First-principles data

Compound, Symmetry, Functional, Result
Rb2BaThSe4, P2/m, r²SCAN+rVV10 shifted to the HSE06 gap, calculated onset above band gap 0.64 eV; onset of direct absorption at 10 per μm 3.54 eV; direct absorption at 589 nm 0.00 per μm; efficiency of an ideal solar cell 0.5 μm thick by direct absorption 3.0 %
AsCl6InK2, "R3, No. 146", r²SCAN+rVV10 shifted to the HSE06 gap, calculated onset above band gap 0.03 eV; onset of direct absorption at 10 per μm 2.34 eV; direct absorption at 589 nm 6.9 per μm; efficiency of an ideal solar cell 0.5 μm thick by direct absorption 28.7 %
MnIn3Cl5, I4/mcm, r²SCAN+U+rVV10 shifted to the HSE06 gap, calculated onset above band gap 0.01 eV; onset of direct absorption at 10 per μm 3.52 eV; direct absorption at 589 nm 0.00 per μm; efficiency of an ideal solar cell 0.5 μm thick by direct absorption 11.8 %
Cs2P2Se6, Immm, r²SCAN+rVV10 shifted to the HSE06 gap, calculated onset above band gap 0.26 eV; onset of direct absorption at 10 per μm 2.53 eV; direct absorption at 589 nm 2.5 per μm; efficiency of an ideal solar cell 0.5 μm thick by direct absorption 20.4 %
CaGeP2, "I-42d, No. 122", r²SCAN shifted to the HSE06 gap, calculated onset above band gap 0.99 eV; onset of direct absorption at 10 per μm 2.80 eV; direct absorption at 589 nm 0.00 per μm; efficiency of an ideal solar cell 0.5 μm thick by direct absorption 7.5 %
Br2Cs2F4Rh, "I4/mmm, No. 139", r²SCAN+rVV10 shifted to the HSE06 gap, calculated onset above band gap 1.66 eV; onset of direct absorption at 10 per μm 3.57 eV; direct absorption at 589 nm 0.50 per μm; efficiency of an ideal solar cell 0.5 μm thick by direct absorption 5.1 %
CsBiHgTe3, Cmcm, r²SCAN+rVV10 shifted to the HSE06 gap, calculated onset above band gap 0.40 eV; onset of direct absorption at 10 per μm 1.75 eV; efficiency of an ideal solar cell 0.5 μm thick by direct absorption 21.6 %
RbAu4TlP2, I-4, r²SCAN+rVV10 shifted to the HSE06 gap, calculated onset above band gap 0.23 eV; onset of direct absorption at 10 per μm 1.66 eV; direct absorption at 589 nm 41 per μm; efficiency of an ideal solar cell 0.5 μm thick by direct absorption 24.8 %